{"formula": "LiZr₂Co₄Pd₂In₃", "sg": "Immm, no. 71", "case": "(011) surface plane", "xc": "r2SCAN", "WF [eV]": 4.03}